DFT results

When orthorhombic ScAgGa₂ in Cmcm is calculated with DFT-r2SCAN, the states at the Fermi level is 0.39 per eV per atom.

When monoclinic CsBe₂PuF₈ in C2 is calculated with r2SCAN+U, the volume is 15.9 Å³ per atom.

When SrIn2Al2 in I4/mmm is calculated with DFT-r2SCAN, the absorption of a small sphere in water (400 to 700 nm) is 9.1 μm²/μm³ and the absorption of a small sphere in water (700 to 1350 nm) is 4.3 μm²/μm³.

When rhombohedral Ag₃AsSe₃ in R3c is calculated with DFT-r2SCAN, the mean Bader charge (Ag) is 0.32 e, the mean Bader charge (As) is 0.53 e and the mean Bader charge (Se) is -0.50 e.

When CuHgMnSnSe4 in I-4 is calculated with r2SCAN+rVV10, the sizes of spin moments (with spin-orbit coupling, Mn) is 4.15 μB.

When monoclinic RbThTe₂Br in P2₁/m is calculated with r2SCAN+rVV10, the field gradient Vzz (Rb) is -1.57 ×10²¹ V/m², the field gradient's asymmetry (Rb) is 0.29, the quadrupole coupling size (Rb) is 5.06 MHz, the highest NQR line (Rb) is 2.56 MHz, the field gradient Vzz (Th) is 5.73 ×10²¹ V/m² and the field gradient's asymmetry (Th) is 0.07.

We ran DFT-r2SCAN on cubic Li₂AuTl in F-43m and found that its states at the Fermi level is 0.30 per eV per atom.

We ran DFT-r2SCAN on tetragonal BaSrZnN₂ in I4mm and found that its electron density of states mass is 1.5 m_e, its effective density of conduction states at 300 K is 4.4e+19 per cm³, its distance to the next conduction band is 1.24 eV, its hole mass is 0.98 m_e, its hole density of states mass is 2.2 m_e and its effective density of valence states at 300 K is 8.1e+19 per cm³.

We ran DFT-r2SCAN on tetragonal HfTaGa₆ in P4/mmm and found that its mean Bader charge (Hf) is 1.27 e, its mean Bader charge (Ta) is 0.71 e and its mean Bader charge (Ga) is -0.33 e.

We ran DFT-r2SCAN on Y2InN in P63/mmc and found that its states at the Fermi level is 0.53 per eV per atom.

When monoclinic MgAg₄Ga₃ in C2/m is calculated with DFT-r2SCAN, the volume is 17.3 Å³ per atom.

When FeCo7 in Pmmm is calculated with DFT-r2SCAN, the elastic constant (C44) is 150 GPa, the elastic constant (C55) is 33.5 GPa and the elastic constant (C66) is 152 GPa.